(010) monoclinic Au4HfSc surface (space group C2/m, no. 12), 8.8 Å film by optB88-vdW => work function φ 4.39 eV